First-principles data

Si-terminated bare CoSi$_{2}$(111) surface (outermost trilayer Si-Co-Si), surface Co atom (bonded to 7 Si, and to Si of the adsorbate; 0.4 Å below the adsorbate-free surface's top heavy atom) beside reacted SiF4 (split into F3Si (on Co) and F (on Si)), coverage 0.91 per nm² by PBEsol ΔSCF on r2SCAN+rVV10 geometries (remark: its lab check passed, but had no case like this; its calibration, in a metal, may not carry over; other products may be lower) → Co 2p3/2 XPS peak position on a Fermi-referenced binding-energy scale calibrated with one measured line 778.70 eV
uncovered (0001) face of cobalt, surface Co atom (bonded to 9 Co, and to Mo of the adsorbate; 0.2 Å below the adsorbate-free surface's top heavy atom) beside reacted MoCl5 (split into Cl4Mo (on Co) and Cl (on Co)), coverage 1.19 per nm² by RPBE ΔSCF on r2SCAN+rVV10 geometries (remark: its lab check passed, but had no case like this; its calibration, in a metal, may not carry over; other products may be lower; about the mean of a spin-split line) → Co 2p3/2 XPS peak position on a Fermi-referenced binding-energy scale calibrated with one measured line 778.53 eV